cotunnite-type CaH2 (space group Pnma), (010) surface, 8.8 Å film by r2SCAN meta-GGA => IP 4.7 eV
GeSiO4 (space group C2221), neutral O vacancy (site 1 of 2), 24-atom cell by DFT (PBE) => average outward displacement of the defect's nearest neighbors -0.286 Å, largest atomic shift in the host crystal 0.487 Å
WO₃ (space group Pm3̄m), neutral point defect Liᵢ, W-rich case, periodic cell with 32 atoms by DFT (PBEsol) (remark: doubtful) => formation energy -3.2 eV
Ge₂SiN₄ (space group Cc), point defect In_Ge (site 1 of 2), 1 in every 8 substituted by MACE-MPA-0 (machine-learned potential) => substitution energy E_sub 1.6 eV